CrAu5 [C2/m, #12]
functional: DFT (r2SCAN)
size of the spin moment per chromium atom with spin-orbit interaction included: 3.81 Bohr magnetons

LaEu2SnN [P4/mmm]
functional: r2SCAN+rVV10
size of the spin moment per europium atom with spin-orbit interaction included: 6.58 Bohr magnetons
size of the spin moment per nitrogen atom with spin-orbit interaction included: 0.17 Bohr magnetons
total spin moment (SOC included): 13.94 μB per formula unit

TlCuMnCl5 [C2/c]
functional: r2SCAN+U+rVV10
size of the spin moment per copper atom with spin-orbit interaction included: 0.52 Bohr magnetons
size of the spin moment per manganese atom with spin-orbit interaction included: 4.36 Bohr magnetons
total spin moment (SOC included): 4.00 μB per formula unit

RbPa2Se5 [Immm, #71]
functional: r2SCAN+rVV10
size of the spin moment per protactinium atom with spin-orbit interaction included: 0.45 Bohr magnetons